First-principles data

r²SCAN predicts that Pt$_{5}$S$_{4}$ [P2$_{1}$/c] has a mean distance from the S site to its 4 nearest neighbours of 2.399 Å.

PBE+D3(BJ) predicts that CdSnCu$_{2}$S$_{4}$ [C2] has a mean distance from the S site to its 4 nearest neighbours of 2.567 Å.